{"formula": "wurtzite AlN", "sg": "P63mc", "case": "Ni on Al's site, charge -2, spin 1/2, about Cs symmetry, nucleus: N with 3 Al at 1.82 Å and 1 Ni at 2.06 Å, 2.06 Å from the atom with the most spin", "xc": "r2SCAN on HSE06 geometries", "quadrupolar coupling constant CQ for nitrogen-14 [MHz]": 0.58, "local spin population from Voronoi analysis [electrons]": 0.024}
{"formula": "AlClF2 surface species on a NiAl(100) slab with aluminum termination", "xc": "RPBE//rev-vdW-DF2", "remark": "the same calculation in rev-vdW-DF2 missed its lab check on binding energies", "ΔG of adsorption at 200 °C and a pressure of 10 Pa, harmonic adsorbate model [eV]": -0.73, "ΔG of adsorption at 300 °C and a pressure of 10 Pa, harmonic adsorbate model [eV]": -0.47, "ΔG of adsorption at 400 °C and a pressure of 10 Pa, harmonic adsorbate model [eV]": -0.21}
{"formula": "a-GaZnO (Ga:Zn = 2:1)", "case": "O atom (neighbours Ga at 1.83 Å (which has 4 O), Ga at 1.86 Å (4 O), Ga at 1.89 Å (4 O)), defect-free, quenched sample 2, 1 eV broadening, energy scale calibrated to ZnO's measured peak", "xc": "LAK with a full core hole on r2SCAN geometries", "remark": "not checked against measurements; a learned potential made the glass", "O K-edge XANES peak cross-section (only peak) [Mb]": 1.36}
{"formula": "zincblende InP", "case": "Cd–Si complex (CdIn–SiIn), charge 0, atom: Cd with 4 P at 2.54 to 2.61 Å, part of the defect", "xc": "r2SCAN ΔSCF", "remark": "such values missed their lab check, which had only other elements; one k-point can split like atoms by about 0.3 eV", "Cd 3d core-level binding energy shift relative to substitutional Cd on the In site in charge state -1 [eV]": 0.32, "Cd 3d BE shift due to initial-state effects, relative to the Cd-on-In defect at q = -1 [eV]": 0.31, "final-state contribution to the Cd 3d core-level shift relative to Cd on the In site in charge state -1 [eV]": 0.01}